formula; symmetry; system; method; remark; result
CdI2-type TiTe₂; -; -; LDA; -; "N(EF) 0.533 states/eV per atom; average electron speed at the Fermi level 3.724 10⁵ m/s"
HfN; P6₃/mmc; (0001)-plane biaxial strain: +1%, cell clamped out of plane; PBE; -; "N(EF) 0.280 states/eV per atom; energy relative to the unstrained structure 4.544 meV atom⁻¹; mean in-plane stress (negative in compression) 6.421 GPa"
TiTaAl6; P4/mmm; -; r²SCAN; -; N(EF) 0.243 states/eV per atom
SnAu; P63mc; on the lattice of SnGe; PBEsol; doubtful; "N(EF) 0.593 states/eV per atom; average electron speed at the Fermi level 6.927 10⁵ m/s"
Au2BrI; Amm2; on the lattice of Au2ClI; LDA; -; N(EF) 0.067 states/eV per atom
SnReS3Se; P3m1; at 1 GPa; rVV10; -; "N(EF) 0.402 states/eV per atom; spin polarization ratio near the Fermi energy 77.28 %; highest spin moment of any atom 0.826 μ_B"
orthorhombic CoTe₂; Pnnm; -; LDA (VWN); -; N(EF) 0.976 states/eV per atom
NbW; I41/amd; -3% biaxial strain in the (110) plane; LDA; -; N(EF) 0.611 states/eV per atom